Computed values

Within one-shot HSE06 on r2SCAN+rVV10 orbitals and geometries, a T-phase (P42/nmc) ZrO₂ (112) film with 8 layers of metal ions and vacuum on both sides (clean surfaces, biaxial strain ε = +1.5%, indices of the 3.6 × 3.6 × 5.2 Å bulk cell) (remark: not checked against measurements; it may have no barrier to the lower form; only metastable; the k-mesh can miss a band edge) is found to have a mean electron affinity χ of the two faces, referenced to the bulk conduction band minimum of 2.06 eV.

an unsupported 4-cation-layer Hf₀.₅Zr₀.₅O₂ (100) slab cleaved from the antipolar Pbca phase (hkl relative to a 10.0 Å × 5.2 Å × 5.1 Å cell, alternating Hf and Zr cation planes, unpassivated) was studied in one-shot HSE06 on r2SCAN+rVV10 orbitals and geometries (remark: not checked against measurements; the k-mesh can miss a band edge), where its mean electron affinity χ of the two faces, referenced to the bulk conduction band minimum equals 2.88 eV.

Within r2SCAN+rVV10, an unsupported 3-cation-layer (111) slab cleaved from ferroelectric o-HfO₂ (Pca21) (polar axis: c, supercell: 1×2, negative-to-positive face transfer: 1 O²⁻ per 90 Å²) (remark: not checked against measurements; the k-mesh can miss a band edge) is found to have a depth of the bulk conduction band minimum below the vacuum level of the positive polar face of 2.51 eV and a bulk-based EA of the negatively polarized surface of 2.30 eV.

a freestanding (100)-oriented brookite (Pbca) TiO₂ film 6 cation layers thick (indexed with a = 9.2 Å, b = 5.4 Å, c = 5.1 Å, coverage of 1 NH₃ per 28 Å² on each surface) was studied in one-shot HSE06 on r2SCAN+rVV10 orbitals and geometries (remark: not checked against measurements; sensitive to the arrangement of H; one-shot gaps come out too wide in this compound; the k-mesh can miss a band edge), where its mean electron affinity χ of the two faces, referenced to the bulk conduction band minimum equals 2.58 eV.

a β-Ga₂O₃(2̄01) slab in vacuum (8 cation layers, bulk space group C2/m) (hkl relative to a 12.2 Å × 3.0 Å × 5.8 Å cell, unpassivated) was studied in r2SCAN+rVV10 (remark: not checked against measurements; the k-mesh can miss a band edge), where its mean electron affinity χ of the two faces, referenced to the bulk conduction band minimum equals 5.40 eV.

the 3-cation-layer α-Al₂O₃(112̄0) slab (corundum, R3̄c) in vacuum (hkl relative to a 4.8 Å × 4.8 Å × 13.0 Å cell, unpassivated) was studied in one-shot HSE06 on r2SCAN+rVV10 orbitals and geometries (remark: not checked against measurements; it may have no barrier to the lower form; only metastable; the k-mesh can miss a band edge), where its mean electron affinity χ of the two faces, referenced to the bulk conduction band minimum equals 1.60 eV.